Calculated properties

Compound & Symmetry & System & Theory & Remark & Result & observed \\
\hline
Sn₃S₂Se₄ & C2/m, monoclinic & atomically thin sheet, 1 layer & HSE06@PBE & - & calculated band gap Eg 1.43 eV & - \\
MoWNb & Fmm2, orthorhombic & - & r2SCAN & - & average volume per atom 16.4 A^3/atom & - \\
GaAlIn₂Sb₄ & Pm, monoclinic & - & PBE & - & formation energy per atom -0.13 eV atom⁻¹ & - \\
r-BN & - & atomically thin sheet, 5 layers & MS2 & doubtful & electron affinity (EA) 1.10 eV & BN (cubic, F-43m): electron affinity = -0.3 eV \\